GGA-PBEsol run on CsEu2F7 (Fd-3m, cubic) finished: f → unoccupied band transition energy within Hubbard-I = 9.1 eV